Computed values

ordered Hg0.5Zn0.5Te in No. 26 / HSE / calculated E_gap 1.00 eV
Cr2MnSnN in No. 123 / r²SCAN / R(450 nm) 43 % / R(550 nm) 47 % / R(633 nm) 52 % / R(650 nm) 52 %
hexagonal La2O2S / r²SCAN / number of electrons in occupied 5d states per La atom 1.3 / occupied La 5d band center relative to the valence band maximum -2.13 eV / number of electrons in occupied 4f states per La atom 0.2 / occupied La 4f band center relative to the valence band maximum -1.30 eV / number of electrons in occupied 2p states per O atom 4.7 / occupied O 2p band center relative to the valence band maximum -1.91 eV
Sr2CoTeO6 in No. 2 / r²SCAN+U / ΔEf -2.24 eV atom⁻¹
CaC4O4 in No. 141 / r²SCAN / mean atoms-in-molecules (AIM) charge on Ca 1.70 e / mean atoms-in-molecules (AIM) charge on C 0.86 e / mean atoms-in-molecules (AIM) charge on O -1.29 e
Y6Ir2Sn in Immm / r²SCAN / number of electrons in occupied 4d states per Y atom 2.0 / barycentre of the filled part of the Y 4d band referenced to the Fermi energy -1.92 eV / number of electrons in occupied 5d states per Ir atom 8.1 / barycentre of the filled part of the Ir 5d band referenced to the Fermi energy -2.88 eV / number of electrons in occupied 5s states per Sn atom 1.4 / barycentre of the filled part of the Sn 5s band referenced to the Fermi energy -7.73 eV
Ba2In7Al in P-4m2 / r²SCAN / calculated E_gap 0.00 eV
TiPd4Al3 in No. 166 / r²SCAN / closest Pd–Al contact distance 2.63 Å / closest Ti–Pd contact distance 2.66 Å